Calculated properties

gas-phase dissociative ionization e⁻ + Si(nPr)(OMe) → Si(OMe) + nPr⁺ (rearranged) + 2 e⁻ by B2GP-PLYP-D3(BJ)//ωB97X-D3(BJ) (remark: not checked against measurements) => thermodynamic threshold (T = 0 K) 10.08 eV
bare Ru(0001) versus amorphous SiO2 with 4.1 OH per nm², initial uptake of HfI4 after the inhibitor butanal (100 Pa; a full layer wherever it stays), precursor at 10 Pa by transition-state theory on optB88-vdW//r2SCAN+rVV10 (no better than guessing on published processes) (remark: r2SCAN+rVV10 missed its lab check on sticking probabilities; first steps on ideal surfaces, not a film's selectivity; one patch of a glass that a learned potential made; the reference surface relaxed to a lower form; the slab has a lower form; this approach missed its lab check on selectivity; uptake on Ru(0001) is rough) => base-10 logarithm of the uptake rate on Ru(0001) relative to SiO$_{2}$ at 150 °C -1.0, base-10 logarithm of the uptake rate on Ru(0001) relative to SiO$_{2}$ at 250 °C -1.9, base-10 logarithm of the uptake rate on Ru(0001) relative to SiO$_{2}$ at 350 °C -2.5
free-standing α-PbO$_{2}$-type (Pbcn) TiO$_{2}$(100) slab with 4 cation layers, indexed with a = 4.5 Å, b = 5.5 Å, c = 4.9 Å, no adsorbates by r2SCAN+rVV10 (remark: not checked against measurements) => layer-averaged cation Bader charge (cation layer 1 from the surface, mean of top and bottom) 2.24 e, layer-averaged cation Bader charge (cation layer 2 from the surface, mean of top and bottom) 2.36 e
low-cristobalite SiO$_{2}$(101) carrying 4.9 single silanol (≡Si–OH) sites per nm², etch step (*O)3Si(OCH3) + HCl(g) → (*O)2SiCl(OCH3) + *OH (HCl breaking the Si-O back bond), A$_{cell}$ = 1.63 nm² by rev-vdW-DF2//r2SCAN+rVV10 (remark: not checked against measurements) => E$_{ads}$ of the reactant (negative if bound) -0.45 eV, ΔE (separated reactants → product) 0.87 eV, product energy relative to the separated reactants at the best site found 0.09 eV
monoclinic P21/c Hf$_{0.25}$Zr$_{0.75}$O$_{2}$ with 6.25% cation-site Sc doping and 1.56% of O sites vacant for charge compensation, σ = 0, single SQS configuration, Zr$_{23}$Hf$_{7}$Sc$_{2}$O$_{63}$ by r2SCAN+rVV10 (remark: not checked against measurements) => Hill bulk modulus, B$_{H}$ 181 GPa, shear modulus G (VRH) 93 GPa
Al(CH$_{3}$CH(CH$_{2}$)CH$_{3}$)F adspecies on (110)-oriented, aluminum-terminated Al$_{3}$Ta by rev-vdW-DF2 => shortest Al–Ta bond length between adsorbate and surface 2.69 Å, shortest Al-Al bond length at the adsorbate/surface interface 2.78 Å, shortest F–Al bond length between adsorbate and surface 1.90 Å, d_Al–C of the adsorbed species 1.98 Å, intramolecular C–C bond length of the adsorbed species 1.53 Å, d_Al–F of the adsorbed species 1.86 Å
clean (001) face of TiSi$_{2}$ in the C54 structure, O atom (bonded to C, and to Ti of the surface) of intact adsorbed hexafluoroacetylacetone (enol), at a coverage of 0.64/nm² by PBEsol ΔSCF on r2SCAN+rVV10 geometries (remark: not checked against measurements; the thin slab distorts; the surface is metastable, as it has a lower form) => core-level O 1s binding-energy shift (relative to O bonded to C in gaseous Hhfac, after adding the adsorbate-free surface's work function) -3.29 eV
Al$_{7}$N$_{8}$Sc (Cm), $\mathrm{Co_{Sc}}$, alloy with an ordered atomic arrangement by r2SCAN with HSE06 band edges (remark: a further charge may be stable; this method missed its lab check) => highest stable defect charge state 2 e, lowest charge state that is stable -1 e
monoclinic hafnia (P2$_{1}$/c), $\mathrm{In_{Hf}}$–$\mathrm{H_{i}}$, charge 0, C1 symmetry, local vibrational mode: the 2nd highest of 2, a bend or wag of H across its bond to O by RPBE at r2SCAN's lattice => harmonic vibrational wavenumber 902 cm⁻¹
Ag_5 on clean GaN(10$\bar{1}$0), without surface reaction by rev-vdW-DF2 (remark: the same calculation in r2SCAN+rVV10 missed its lab check) => energy of the heaped or upright form less the flat-lying form 0.11 eV
zinc blende GaN with Y on 8.33% of the cation sites, stress-free, one quasi-random Ga44Y4N48 cell by HSE06 on r2SCAN+rVV10 geometries (remark: this method missed its lab check) => calculated bandgap (counting any defect levels) 3.08 eV
dipolar dissociation (DD) channel e⁻ + WCl$_{3}$Br$_{2}$ → Cl⁻ + [WCl$_{2}$Br$_{2}$]⁺ + e⁻ (gas phase) by B2GP-PLYP-D3(BJ)//ωB97X-D3(BJ) (remark: not checked against measurements) => thermodynamic threshold (T = 0 K) 7.11 eV
c-indium(III) oxide, $\mathrm{Ta_{i}}$ by HSE06 (remark: a lower state may be missing; spin-orbit coupling matters here, and is left out; may be too deep; less sure for a partly filled d or f shell; an unsure finite-size correction; the host's gap may be too narrow; a less sure level; this method missed its lab check) => transition level ε(4+/5+) measured from the VBM 1.92 eV, transition level ε(4+/5+) measured down from the CBM 0.69 eV
gaseous Be(OH), name: hydroxoberyllium by B2GP-PLYP-D3(BJ)//ωB97X-D3(BJ) (remark: not checked against measurements) => vertical ionisation energy (VIE) 8.41 eV, IE_ad 8.24 eV, VEA 0.61 eV, electron affinity E(optimized neutral) − E(optimized anion) 0.68 eV, vertical detachment energy of the anion 0.77 eV
wz-AlN:Mg,Si with 8.33% Mg and 8.33% Si as percentages of all cation sites, single-domain (0001) epitaxial film, -1% biaxial strain, alloy modeled by one Al$_{40}$Mg$_{4}$Si$_{4}$N$_{48}$ SQS by r2SCAN (remark: not checked against measurements) => elastic constant C$_{11}$ 409 GPa, elastic constant C$_{12}$ 148 GPa, elastic constant C$_{13}$ 105 GPa, elastic constant C$_{33}$ 390 GPa, elastic constant C$_{44}$ 114 GPa
an isolated pair of neutral Cl and Se atoms, lowest electronic state found, the interaction energy over the bare nuclei's repulsion by scalar-relativistic r2SCAN (remark: not checked against measurements) => screening function at an interatomic distance of 1.8 Å -0.000277, screening function at an interatomic distance of 2 Å -0.000655